| Compound | Space group | System | Functional | Result |
|---|---|---|---|---|
| Al3AuCa3Ge2 | P31m | neutral Al-on-Ca antisite, 27-atom cell, chemical potentials of the pure elements | PET-MAD-S 1.6 (machine-learned potential) | formation energy E_f 2.2 eV |
| (11-20)-oriented CuAg3 surface | P-6m2 | slab thickness = 5.6 Å | HSEsol | vacuum work function 4.2 eV |